Computed values

Q: What does r²SCAN+rVV10 give for Na3Bi2SbTe6 (space group C2/m)?
A: The bismuth 6s occupation number per atom is 2.0, the normalized first moment of the occupied Bi 6s projected density of states about the VBM is -10.51 eV, the bismuth 6p occupation number per atom is 2.5, the antimony 5s occupation number per atom is 2.0, the normalized first moment of the occupied Sb 5s projected density of states about the VBM is -8.29 eV and the antimony 5p occupation number per atom is 2.6.

Q: What does r²SCAN+rVV10 give for TaPCl10 (space group P-1)?
A: The tantalum 5d occupation number per atom is 3.2, the phosphorus 3p occupation number per atom is 2.5, the chlorine 3p occupation number per atom is 5.3 and the normalized first moment of the occupied Cl 3p projected density of states about the VBM is -2.23 eV.

Q: What does r²SCAN give for orthorhombic Cu2CdGeSe4?
A: The germanium 4p occupation number per atom is 2.2, the selenium 4p occupation number per atom is 4.7 and the normalized first moment of the occupied Se 4p projected density of states about the VBM is -3.70 eV.

Q: What does r²SCAN give for normal spinel MgGa2O4?
A: The gallium 4s occupation number per atom is 0.5, the normalized first moment of the occupied Ga 4s projected density of states about the VBM is -5.05 eV, the gallium 4p occupation number per atom is 0.7, the normalized first moment of the occupied Ga 4p projected density of states about the VBM is -3.03 eV, the oxygen 2p occupation number per atom is 5.1 and the normalized first moment of the occupied O 2p projected density of states about the VBM is -1.98 eV.

Task: estimate the r²SCAN result for Ni3Pd2AuSe8 (space group R3m).
Answer: nickel 3d occupation number per atom 8.6, barycentre of the filled part of the Ni 3d band referenced to the Fermi energy -2.74 eV, palladium 4d occupation number per atom 8.9, barycentre of the filled part of the Pd 4d band referenced to the Fermi energy -3.45 eV, gold 5d occupation number per atom 9.5 and barycentre of the filled part of the Au 5d band referenced to the Fermi energy -4.46 eV

Task: estimate the r²SCAN+U result for FeWO4 (space group Cmmm).
Answer: iron 3d occupation number per atom 5.6, normalized first moment of the occupied Fe 3d projected density of states about the VBM -7.06 eV, tungsten 5d occupation number per atom 3.2, normalized first moment of the occupied W 5d projected density of states about the VBM -4.75 eV, oxygen 2p occupation number per atom 5.0 and normalized first moment of the occupied O 2p projected density of states about the VBM -4.22 eV

Task: estimate the r²SCAN+rVV10 result for CuGaCOCl4 (space group P-1).
Answer: copper 3d occupation number per atom 9.7, normalized first moment of the occupied Cu 3d projected density of states about the VBM -0.87 eV, gallium 4s occupation number per atom 0.9, normalized first moment of the occupied Ga 4s projected density of states about the VBM -8.86 eV, gallium 4p occupation number per atom 0.9 and normalized first moment of the occupied Ga 4p projected density of states about the VBM -3.87 eV

Q: What does r²SCAN give for In2(CN2)3 (space group R-3c)?
A: The nitrogen 2p occupation number per atom is 3.9 and the normalized first moment of the occupied N 2p projected density of states about the VBM is -3.38 eV.

Task: estimate the r²SCAN result for Li4Ho3TmS8 (space group R-3m).
Answer: holmium 5d occupation number per atom 1.9, thulium 5d occupation number per atom 1.8, sulfur 3p occupation number per atom 4.9 and normalized first moment of the occupied S 3p projected density of states about the VBM -1.82 eV

Task: estimate the r²SCAN+rVV10 result for Cd(XeF2)(BF4)2 (space group P2_1/c).
Answer: cadmium 4d occupation number per atom 10, normalized first moment of the occupied Cd 4d projected density of states about the VBM -5.47 eV, boron 2p occupation number per atom 0.8, normalized first moment of the occupied B 2p projected density of states about the VBM -5.45 eV, xenon 5p occupation number per atom 4.6 and normalized first moment of the occupied Xe 5p projected density of states about the VBM -2.02 eV

Task: estimate the r²SCAN result for Y3Sc3IrSi2 (space group P-62m).
Answer: yttrium 4d occupation number per atom 2.1, barycentre of the filled part of the Y 4d band referenced to the Fermi energy -1.97 eV, scandium 3d occupation number per atom 1.7, barycentre of the filled part of the Sc 3d band referenced to the Fermi energy -1.88 eV, iridium 5d occupation number per atom 8.0 and barycentre of the filled part of the Ir 5d band referenced to the Fermi energy -3.05 eV

Q: What does r²SCAN+U give for AgCu2InF8 (space group I-4)?
A: The silver 4d occupation number per atom is 9.9, the normalized first moment of the occupied Ag 4d projected density of states about the VBM is -0.57 eV, the copper 3d occupation number per atom is 9.1, the normalized first moment of the occupied Cu 3d projected density of states about the VBM is -4.54 eV, the indium 5s occupation number per atom is 0.4 and the normalized first moment of the occupied In 5s projected density of states about the VBM is -7.30 eV.

Task: estimate the r²SCAN+U result for Tl2ZnFeF6 (space group Immm).
Answer: thallium 6s occupation number per atom 1.9, normalized first moment of the occupied Tl 6s projected density of states about the VBM -3.50 eV, thallium 6p occupation number per atom 0.5, normalized first moment of the occupied Tl 6p projected density of states about the VBM -5.06 eV, zinc 3d occupation number per atom 10 and normalized first moment of the occupied Zn 3d projected density of states about the VBM -5.44 eV

Q: What does r²SCAN give for YGa2Bi (space group P4/mmm)?
A: The yttrium 4d occupation number per atom is 2.2, the barycentre of the filled part of the Y 4d band referenced to the Fermi energy is -2.73 eV, the gallium 4s occupation number per atom is 1.4, the barycentre of the filled part of the Ga 4s band referenced to the Fermi energy is -5.57 eV, the gallium 4p occupation number per atom is 1.9 and the barycentre of the filled part of the Ga 4p band referenced to the Fermi energy is -3.06 eV.

Task: estimate the r²SCAN+U result for β-AgCuPO4.
Answer: oxygen 2p occupation number per atom 5.1 and normalized first moment of the occupied O 2p projected density of states about the VBM -3.94 eV

Task: estimate the r²SCAN result for Ca3Cu2Ge2 (space group Pbcm).
Answer: copper 3d occupation number per atom 9.8, barycentre of the filled part of the Cu 3d band referenced to the Fermi energy -3.27 eV, germanium 4s occupation number per atom 1.7, barycentre of the filled part of the Ge 4s band referenced to the Fermi energy -8.51 eV, germanium 4p occupation number per atom 4.2 and barycentre of the filled part of the Ge 4p band referenced to the Fermi energy -2.25 eV

Q: What does r²SCAN give for V3FeRu2 (space group P4/mmm)?
A: The vanadium 3d occupation number per atom is 3.8, the barycentre of the filled part of the V 3d band referenced to the Fermi energy is -2.52 eV, the iron 3d occupation number per atom is 6.7, the barycentre of the filled part of the Fe 3d band referenced to the Fermi energy is -2.68 eV, the ruthenium 4d occupation number per atom is 7.3 and the barycentre of the filled part of the Ru 4d band referenced to the Fermi energy is -3.55 eV.

Q: What does r²SCAN give for KLi2Au2As2 (space group R-3m)?
A: The potassium 3p occupation number per atom is 6.0, the barycentre of the filled part of the K 3p band referenced to the Fermi energy is -14.14 eV, the gold 5d occupation number per atom is 9.7, the barycentre of the filled part of the Au 5d band referenced to the Fermi energy is -4.33 eV, the arsenic 4s occupation number per atom is 1.7 and the barycentre of the filled part of the As 4s band referenced to the Fermi energy is -10.58 eV.

Q: What does r²SCAN+rVV10 give for AgSbTe (space group C2/m)?
A: The tellurium 5s occupation number per atom is 1.9, the barycentre of the filled part of the Te 5s band referenced to the Fermi energy is -11.55 eV, the tellurium 5p occupation number per atom is 4.5 and the barycentre of the filled part of the Te 5p band referenced to the Fermi energy is -3.04 eV.

Task: estimate the r²SCAN result for Pb2OsO6 (space group P2_1/c).
Answer: oxygen 2p occupation number per atom 4.8 and barycentre of the filled part of the O 2p band referenced to the Fermi energy -3.57 eV

Q: What does r²SCAN give for BaNbF7 (space group Pa-3)?
A: The barium 5p occupation number per atom is 6.0, the normalized first moment of the occupied Ba 5p projected density of states about the VBM is -8.20 eV, the niobium 4d occupation number per atom is 2.1, the normalized first moment of the occupied Nb 4d projected density of states about the VBM is -3.36 eV, the fluorine 2p occupation number per atom is 5.6 and the normalized first moment of the occupied F 2p projected density of states about the VBM is -1.54 eV.

Q: What does r²SCAN+rVV10 give for C12H12CdCl2N2 (space group C2/c)?
A: The nitrogen 2p occupation number per atom is 3.5, the normalized first moment of the occupied N 2p projected density of states about the VBM is -3.88 eV, the hydrogen 1s occupation number per atom is 0.7, the normalized first moment of the occupied H 1s projected density of states about the VBM is -5.15 eV, the cadmium 4d occupation number per atom is 10 and the normalized first moment of the occupied Cd 4d projected density of states about the VBM is -6.27 eV.

Q: What does r²SCAN give for BaInSn3 (space group Cmcm)?
A: The tin 5s occupation number per atom is 1.5, the barycentre of the filled part of the Sn 5s band referenced to the Fermi energy is -7.21 eV, the tin 5p occupation number per atom is 2.8 and the barycentre of the filled part of the Sn 5p band referenced to the Fermi energy is -2.78 eV.

Q: What does r²SCAN give for CaCu5-type GdFe5?
A: The gadolinium 5d occupation number per atom is 2.5, the barycentre of the filled part of the Gd 5d band referenced to the Fermi energy is -2.24 eV, the gadolinium 4f occupation number per atom is 7.0, the barycentre of the filled part of the Gd 4f band referenced to the Fermi energy is -4.73 eV, the iron 3d occupation number per atom is 6.7 and the barycentre of the filled part of the Fe 3d band referenced to the Fermi energy is -2.42 eV.